According to DD-RSH-CAM, Au on Si's site in ZrSiO4 (space group I41/amd) (remark: spin-orbit coupling matters here, and is left out; less sure for a partly filled d or f shell) has a transition level above valence band (+1/0) of 1.65 eV, a transition level below conduction band (+1/0) of 6.32 eV, a transition level above valence band (0/-1) of 2.86 eV, a transition level below conduction band (0/-1) of 5.12 eV, a transition level above valence band (-1/-2) of 4.12 eV and a transition level below conduction band (-1/-2) of 3.86 eV.

According to HSE, Na_Sr in tausonite (SrTiO3) (remark: the host's gap is unsure; not checked against measurements) has a transition level above valence band (+1/-1) of 0.63 eV and a transition level below conduction band (+1/-1) of 2.70 eV.

At the r²SCAN level, Y_Si in zinc-blende SiGe (atomically ordered alloy, net magnetization 1 μB/cell (q = 0), 0 μB/cell (q = -1)) (remark: this method missed its lab check) shows a transition level above valence band (0/-1) of 0.22 eV and a transition level below conduction band (0/-1) of 0.55 eV.

According to dielectric-dependent range-separated hybrid r²SCAN, an adatom of Bi on free-standing monolayer 1T-ZrSe2 (remark: such values missed their lab check) has a transition level above valence band (+2/+1) of 0.68 eV, a transition level below conduction band (+2/+1) of 1.14 eV, a transition level relative to the vacuum level (+2/+1) of -5.82 eV, a transition level above valence band (+1/0) of 1.14 eV, a transition level below conduction band (+1/0) of 0.68 eV and a transition level relative to the vacuum level (+1/0) of -5.36 eV.